First-principles data

According to DFT-r2SCAN, the (103) surface of TaMnPt2 (P4/mmm) has a specific surface energy of 2.14 J/m^2.
At the DFT-r2SCAN level, hexagonal YInO$_{3}$ (P6$_{3}$cm, No. 185) shows a self-trapped hole level depth of 1.29 eV and a self-trapping energy E$_{ST}$ of a hole of 0.368 eV.
At the the study of doping limits (r²SCAN, against HSE06's band edges) level, MnP4 (Cc) shows an n-type doping limit below the conduction band minimum of -0.32 eV, a p-type Fermi-level pinning energy above the valence-band maximum of -0.48 eV and a doping limit (lesser of n-type and p-type) of -0.48 eV.
At the r²SCANh level, Ca$_{4}$CuGa$_{3}$ (Pmm2, No. 25) shows a calculated band gap of 0.00 eV.
At the DFT-r2SCAN level, zinc-blende BP (F$\bar{4}$3m, No. 216) (no spin) shows a density ρ of 2.97 g/cc and a cohesive energy (E$_{coh}$) of 5.27 eV per atom. As measured, BP (F-43m) has a cohesive energy of 984 kJ/mol (heats of formation). As measured, BP (cubic, F-43m) has a density of 2.9 g/cm³ (298 K).
According to r²SCAN+rVV10, La$_{6}$CoO$_{12}$ (R$\bar{3}$, No. 148) has a formation energy from the elements of -3.05 eV per atom.
At the r²SCAN+rVV10 level, a PbHfO$_{3}$(0001) slab (R$\bar{3}$, No. 148) shows an ionization potential of 5.03 eV.
At the DFT-r2SCAN level, a HoY$_{3}$(20$\bar{2}$1) slab (P6$_{3}$/mmc, No. 194) shows a workfunction of 3.10 eV.
According to r²SCAN, without spin-orbit coupling, over all directions, Cu2Al2SeS3 (C2) has an electron effective mass of 0.28 mₑ.
At the DFT-r2SCAN level, MnPd$_{3}$Cu$_{4}$ (Immm, No. 71) shows a largest local moment of 4.12 Bohr magnetons, a saturation magnetisation μ_0M_s of 0.00 T, an absolute value of the spin polarization at E$_{F}$ of 0.00 % and an energy gain of the FM state over the most stable alternative spin configuration of -17 meV per magnetic atom.
According to PET-MAD, a Lu$_{2}$Zn$_{17}$(0001) slab (R$\bar{3}$m, No. 166) has a ΔE$_{ads}$ of undissociated N$_{2}$ (relaxed and computed with an ML potential) of -0.55 eV.
According to DFT-r2SCAN, HgZn$_{4}$TeSe$_{4}$ (Imm2, No. 44) has a shear elastic modulus of 25 GPa and a Young's modulus of 65 GPa.
At the DFT (LDA) level, DyCuIn$_{5}$ (P4/mmm, No. 123) shows a bulk modulus K of 74 GPa.
According to DFT-r2SCAN, a ZrVCo(0 0 1) slab (Amm2, No. 38) has a specific surface energy of 2.24 J/m^2.
According to r²SCAN+rVV10, the (103) surface of Th5As4Se (Immm) has a workfunction of 2.98 eV.
According to r²SCAN+rVV10, Ag$_{2}$In$_{2}$Te$_{3}$S (C2, No. 5) has a density ρ of 5.79 g/cc, a signed distance to the hull of all other phases (positive above) of 22 meV atom⁻¹ and a cohesive energy (E$_{coh}$) of 3.15 eV per atom.
According to DFT-r2SCAN, the (101) surface of LuPd2Ge (Pnma) has a r²SCAN adsorption energy E$_{ads}$ of molecularly adsorbed H$_{2}$S of -0.93 eV.
According to RPBE, a ZrZnAl$_{2}$(1 1 1) slab (P4/mmm, No. 123) (remark: on (111), C next to Al and Zr, O to Zr, at a higher saddle than the lowest, with the bond at 1.33 Å) has a RPBE transition-state energy for CO$_{2}$ dissociation of 0.10 eV.
At the DFT-r2SCAN level, a La$_{2}$AuP$_{2}$O(0 0 1) slab (C2/m, No. 12) shows a specific surface energy of 1.00 J/m^2.
At the r²SCAN+rVV10 level, a Na$_{2}$TiP$_{2}$(0 1 0) slab (Ibam, No. 72) (against: CdTe) shows an ionisation energy I at the semilocal level of 3.64 eV and an electron affinity (semilocal DFT) of 3.10 eV.
According to r²SCAN+U, NiMnV$_{4}$O$_{12}$ (C2, No. 5) has a bulk modulus K of 62 GPa.
At the DFT-HSE06 level, Bi$_{4}$Zr$_{3}$O$_{12}$ (Ccc2, No. 37) shows a calculated band gap of 4.05 eV.
According to r²SCAN+rVV10, FeNbSe$_{3}$ (P2$_{1}$/m, No. 11) has a sliding energy barrier of 3.22 meV/Å² and a sliding energy barrier (higher value if there are two interlayer gaps) of 3.22 meV/Å².
At the DFT-HSE06 level, NiAsO$_{3}$ (P1, No. 1) shows a largest local moment of 1.72 Bohr magnetons, a saturation magnetisation μ_0M_s of 0.00 T and an energy gain of the FM state over the most stable alternative spin configuration of -6 meV per magnetic atom.